DFT results

compound	symmetry	system	functional	remark	log10 of the equilibrium pairing constant (the pairs' concentration over the product of the lone atoms', all per host atom, in dilute solution at 100 °C)	log10 of the equilibrium pairing constant (the pairs' concentration over the product of the lone atoms', all per host atom, in dilute solution at 400 °C)
Cu	Fm-3m	substitutional-interstitial Mn-C pair (Mn on the Cu site), supercell with 108 lattice sites	DFT (r2SCAN)	not checked against measurements; only an order of magnitude, with no vibrational entropy	6.0	3.7